Simulation summary

We ran r2SCAN+rVV10 on B2O3-SiO2-Al2O3 glass (42.5 mol% SiO2 and 11.8 mol% Al2O3, balance B2O3) (remark: a learned potential made the glass) and found that its mass density is 2.123 g/cm³, its tensile modulus is 39.973 GPa, its cation coordination number (mean) is 3.435, its bond length averaged over all bonds is 1.514 Å and its ΔEf is -2.727 eV per atom. We ran a learned potential on S31.9Sb18Se33.1Si17 glass and found that its mass density is 3.461 g/cm³ and its number density of atoms is 33.042 atoms/nm³. When glassy Au9Ca16Fe11Ta64 is calculated with r2SCAN meta-GGA (remark: a learned potential made the glass; the alloy has partly unmixed), the mass density is 12.1 g/cm³. When Al2O3-HfO2-Nb2O5 glass (30.5 mol% Al2O3 and 22.1 mol% Nb2O5, balance HfO2) is calculated with r2SCAN+rVV10 (remark: a learned potential made the glass), the mass density is 5.75 g/cm³.